Calculated properties

Q: What does PET-MAD corrected by r2SCAN, by classical dynamics give for La₃Bi₅O₁₂ (C2/m, monoclinic) (element: O, temperature: 1200, vacancies: 2)?
A: The log10 O self-diffusivity (or upper limit) in MD simulations with a DFT-corrected force field at T = 1200 K and 2% O-site vacancy concentration is -5.45 cm²/s, the log₁₀ O-ion conductivity (or upper bound) at 1200 K with 2% O vacancies from MD with a DFT-corrected potential is 0.04 S/cm and the O diffusion activation energy E_a (2% of O sites vacant, MD with a DFT-corrected MLIP) is 0.66 eV.